| Compound | Symmetry | System | Functional | Upper cut-off frequency enclosing 50% of the integrated spectral thermal conductivity κ(ω) [cm-1] | Upper cut-off frequency enclosing 90% of the integrated spectral thermal conductivity κ(ω) [cm-1] |
|---|---|---|---|---|---|
| orthorhombic indium oxychloride | Pmmn, orthorhombic | at 600 K | r2SCAN+rVV10 | 47 | 331 |
| α-manganese tetrafluoride | - | at 300 K | r2SCAN+U | 49 | 128 |